DFT results

Within r²SCAN on HSE06 geometries, a V_{B} center in h-boron nitride (P63/mmc, No. 194) (at the measured lattice, charge 0, spin 1/2, about C2v symmetry, nucleus: B with 3 N at 1.41 to 1.45 Å, 1.41 Å from the atom with the most spin, mean of 2 alike) (remark: may be spin-contaminated) is found to have a ¹¹B quadrupolar coupling constant CQ of 3.49 MHz and a site spin magnetisation (Voronoi-cell integration) of 0.001 electrons.